compound, space group, system, functional, remark, total spin-up minus spin-down population of the Ga atoms [electrons], total spin-up minus spin-down population of the O atoms [electrons], total spin-up minus spin-down population of the Ta atoms [electrons]
beta-Ga2O3, C2/m, "Ta on Ga's site, charge +1, spin 1/2, on the Ga site with 6 O at a mean 2.00 Å, about Cs symmetry", DFT-HSE06, sensitive to the k-mesh, 0.05, 0.22, 0.72